Simulation summary

formula, space group, case, functional, remark, result
Hg1 S2 Sn1, R-3m, -, r²SCAN, doubtful: the gap is so narrow that the bands may be inverted, CBM effective mass 0.27 m_e
Mg2SeTe, R3m, -, PBEsol, -, calculated bandgap energy 1.66 eV
Ba2 H1 N2, C2/c, -, HSE06, -, cell volume per atom 20.8 Å^3/atom
Ga1 K1 S2, I4/mcm, -, PBEsol, -, static relative permittivity 8.4
BaSr3Cl4I4, I4mm, on the lattice of BaSr3Cl4Br4, r²SCAN, without LO-TO splitting, ω_max(Γ) 200 cm^-1
C3 Si2 Ta1, P3m1, uniaxial strain ε = +1% along [0001], r²SCAN, -, lowest ω_opt(Γ) (< 0 if imaginary) 97.50 cm^-1
Co1 Fe1 Rh1 Si1, F-43m, uniaxial strain ε = -2% along [001], MACE-MPA-0 (machine-learned potential), without LO-TO splitting, ω_max(Γ) 278 cm^-1
Al1 Nb1 O4, I-4m2, -, r²SCAN, -, lattice parameter a 3.803 angstrom; unit cell dimension c 9.463 angstrom; density 4.463 g/cc; average nearest-neighbor distance 1.924 angstrom
YNiHgGe2, I-4m2, +2.25% biaxial strain in the (001) plane, r²SCAN, -, lattice parameter a 4.231 angstrom; unit cell dimension c 10.61 angstrom; density 8.631 g/cc; average nearest-neighbor distance 2.637 angstrom; shortest Hg–neighbor distance in the first coordination shell 2.561 angstrom; longest Hg–neighbour distance in the first coordination sphere 2.561 angstrom
K2 Na2 O4 Si1, C2/m, -, TASK, -, calculated minimum direct band gap 3.279 eV
Li1 Na1 O4 Te1, I-4, uniaxial strain ε = +2.4% along [110], GW (G₀W₀@HSE06), -, calculated bandgap energy 6.86 eV
chalcopyrite-type ZnSiP2, -, uniaxial strain ε = -3% along [110], HSE12s, -, cell volume per atom 18.8 Å^3/atom
Br6 In1 Se1 Tl1, I-4, -, evGW0@PBEsol, -, calculated bandgap energy 2.97 eV
Cd1 O6 Sn1 Zn3, R3m, -, HSE06, -, E_f -1.36 eV per atom
Li1 Sc1 Se4 Zn2, I-42m, at 1.5 GPa, vdW-DF3-opt2, -, calculated minimum direct band gap 2.157 eV
Mo1 Ru5, P-62m, -, r²SCAN, -, cell volume per atom 13.8 Å^3/atom
ordered Sn3.5Si1.5C2, R3m, -, PBEsol, -, cell volume per atom 19.3 Å^3/atom
Ba3P2O8, R-3m, +6.75% shear strain between [1-100] and [11-20], PBEsol, -, calculated bandgap energy 5.30 eV
Hg3 Se2 Te1, C2, -, PBEsol, -, cell volume per atom 27.1 Å^3/atom
As1 Ga1 In1 S3 Sc1, Cm, -, r²SCAN, doubtful, CBM effective mass 0.25 m_e
Au4 Pd1 Sn3, Pmm2, -, PBEsol, without LO-TO splitting, ω_max(Γ) 177 cm^-1
Al1 Hf1 Ir1 Ru1, F-43m, uniaxial strain ε = -1% along [111], MACE-MPA-0 (machine-learned potential), without LO-TO splitting, ω_max(Γ) 300 cm^-1
NdInOSe2, P4/nmm, -, r²SCAN, -, density of electronic states g(E) within roughly 0.2 eV on either side of the Fermi level 0.877 states/eV per atom; spin polarisation of the electronic states near the Fermi level 99.03 %; largest local spin magnetic moment μ_spin 2.727 μB
SrPdO3, P63mc, -, r²SCAN, -, calculated minimum direct band gap 2.075 eV